Calculated properties

Calculations on the protonolysis reaction GeH2Cl2(g) + H2(g) → GeH3Cl(g) + HCl(g) with ωB97M-V//ωB97X-D3(BJ) (remark: this method missed its lab check on activation energies) yield a ΔH‡(298 K) relative to separated reactants on the singlet surface of 206.0 kJ mol⁻¹.